| Crystal | System | Functional | Remark | Result |
|---|---|---|---|---|
| free-standing HfO$_{2}$ slab (parent phase: polar orthorhombic Pca21, orientation: (101), cation layers: 8) | biaxially strained by -3%, positive and negative faces capped with OH⁻ and H⁺ respectively, 1 of each per 34 Å² cell, polar axis [001] | one-shot HSE06 on r²SCAN+rVV10 orbitals and geometries | this method missed its lab check; sensitive to the arrangement of H; the k-mesh can miss a band edge | depth of the bulk valence band maximum below the vacuum level of the positive polar face 7.19 eV; depth of the bulk valence band maximum below the vacuum level of the negative polar face 7.11 eV |
| m-Hf$_{0.5}$Zr$_{0.5}$O$_{2}$ (110) slab in vacuum (P21/c, 8 cation layers) | clean surfaces, Hf and Zr occupying alternate lattice planes | r²SCAN+rVV10 | the same calculation in HSE06 missed its lab check; the k-mesh can miss a band edge | ionisation energy I from bulk E$_{v}$ at the face with higher E$_{vac}$ 6.16 eV; bulk-referenced ionization potential on the side with the lower vacuum level 6.11 eV |
| free-standing ZrO$_{2}$ slab (parent phase: polar orthorhombic Pca21, orientation: (100), cation layers: 6) | polar axis along c, 3 H$_{2}$O adsorbed on each surface per 26 Å² cell | r²SCAN+rVV10 | the same calculation in HSE06 missed its lab check; some molecules are loosely bound and turn easily; sensitive to the arrangement of H; the k-mesh can miss a band edge | ionisation energy I from bulk E$_{v}$ at the face with higher E$_{vac}$ 6.57 eV; bulk-referenced ionization potential on the side with the lower vacuum level 6.52 eV |